Simulation summary

the gas-phase dissociation InMe2(SiCl3)⁻ → InMe(SiCl3) + CH3⁻ by ωB97M-V//ωB97X-D3(BJ) (remark: not checked against measurements) -> fragmentation energy at 0 K 3.95 eV
gas-phase dissociation SiMe3(StBu)⁻ (in loosely held pieces) → SiMe3⁻ + StBu by ωB97M-V//ωB97X-D3(BJ) (remark: not checked against measurements) -> fragmentation energy at 0 K 3.05 eV
the gas-phase dissociation ZrF3(NMe2)⁻ → ZrF3 + NMe2⁻ by ωB97M-V//ωB97X-D3(BJ) (remark: not checked against measurements) -> fragmentation energy at 0 K 3.61 eV
gas-phase dissociation WCl5(NCMe)⁻ → WCl4(NCMe)⁻ + Cl, NCMe: acetonitrile by ωB97M-V//ωB97X-D3(BJ) (remark: not checked against measurements) -> fragmentation energy at 0 K 3.75 eV
gas-phase dissociation SnEtCl3⁺ → SnCl3⁺ + C2H5 by ωB97M-V//ωB97X-D3(BJ) (remark: not checked against measurements) -> fragmentation energy at 0 K 1.59 eV
gas-phase dissociation AlMe3(SMe2)⁺ → AlMe3⁺ + Me2S by ωB97M-V//ωB97X-D3(BJ) (remark: not checked against measurements) -> fragmentation energy at 0 K 1.64 eV
removal of one neutral CO fragment from the free AuCl(CO)⁻ ion to leave AuCl⁻ by ωB97M-V//ωB97X-D3(BJ) (remark: not checked against measurements) -> fragmentation energy at 0 K 0.93 eV
gas-phase elimination of an atomic chlorine anion from Al(SiCl3)Cl2⁻ to leave Al(SiCl3)Cl by ωB97M-V//ωB97X-D3(BJ) (remark: not checked against measurements) -> fragmentation energy at 0 K 3.14 eV
the gas-phase dissociation SiMe(OMe)2⁺ → Si(OMe)2⁺ + CH3 by ωB97M-V//ωB97X-D3(BJ) (remark: not checked against measurements) -> fragmentation energy at 0 K 4.36 eV
gas-phase dissociation SbH2Et⁻ → SbHEt⁻ + H by ωB97M-V//ωB97X-D3(BJ) (remark: not checked against measurements; the ion is at best metastable) -> fragmentation energy at 0 K 0.93 eV
CO elimination from gaseous Co(CO)(NO)⁺ yielding Co(NO)⁺ by ωB97M-V//ωB97X-D3(BJ) (remark: not checked against measurements; unsure, as CCSD(T) disagrees; spin-contaminated) -> fragmentation energy at 0 K 1.54 eV
gas-phase dissociation Ta(NEt)H3⁻ → Ta(NEt)H2 + H⁻ by ωB97M-V//ωB97X-D3(BJ) (remark: not checked against measurements) -> fragmentation energy at 0 K 3.42 eV
the gas-phase dissociation SiHMeCl⁺ → SiHMe⁺ + Cl by ωB97M-V//ωB97X-D3(BJ) (remark: not checked against measurements) -> fragmentation energy at 0 K 4.86 eV
Ga⁻ + PH3 dissociation channel of gaseous Ga(PH3)⁻ by ωB97M-V//ωB97X-D3(BJ) (remark: not checked against measurements; an atom's spin-orbit lowering may be too small) -> fragmentation energy at 0 K 0.19 eV
gas-phase dissociation ZnCl(dmp)⁺ → ZnCl⁺ + dmp, dmp: 3-dimethylaminopropyl by ωB97M-V//ωB97X-D3(BJ) (remark: not checked against measurements) -> fragmentation energy at 0 K 4.51 eV
HfCl⁻ + Cl dissociation channel of isolated HfCl2⁻ by ωB97M-V//ωB97X-D3(BJ) (remark: not checked against measurements) -> fragmentation energy at 0 K 6.19 eV
gas-phase dissociation Hnacnac⁺ → CH3NC(CH3)CHCCH3⁺ (rearranged) + NHMe, parent molecule: N,N'-dimethyl-2,4-pentanediimine (enamine) by ωB97M-V//ωB97X-D3(BJ) (remark: not checked against measurements) -> fragmentation energy at 0 K 2.63 eV
the gas-phase dissociation TaI4⁻ → TaI3 + I⁻ by ωB97M-V//ωB97X-D3(BJ) (remark: not checked against measurements; a ground state's spin is unsure) -> fragmentation energy at 0 K 2.66 eV
O⁺ elimination from CO2⁺ in vacuum to yield CO by ωB97M-V//ωB97X-D3(BJ) (remark: not checked against measurements; unsure, as CCSD(T) disagrees) -> fragmentation energy at 0 K 5.54 eV
reaction MoHF5⁺(g, rearranged) → MoF5(g) + H⁺(g) by ωB97M-V//ωB97X-D3(BJ) (remark: not checked against measurements) -> fragmentation energy at 0 K 6.63 eV
gas-phase dissociation SiMe2(vinyl)⁻ → SiMe(vinyl) + CH3⁻ by ωB97M-V//ωB97X-D3(BJ) (remark: not checked against measurements) -> fragmentation energy at 0 K 3.52 eV
gas-phase dissociation InCl(OEt)⁺ → In(OEt)⁺ + Cl by ωB97M-V//ωB97X-D3(BJ) (remark: not checked against measurements; the ion is at best metastable) -> fragmentation energy at 0 K 2.69 eV
the gas-phase dissociation Sb(SiH3)⁺ → Sb + SiH3⁺ by ωB97M-V//ωB97X-D3(BJ) (remark: not checked against measurements) -> fragmentation energy at 0 K 2.04 eV
gas-phase dissociation Nb(NtBu)Br2⁺ → NbBr2 + NtBu⁺ (rearranged) by ωB97M-V//ωB97X-D3(BJ) (remark: not checked against measurements) -> fragmentation energy at 0 K 3.71 eV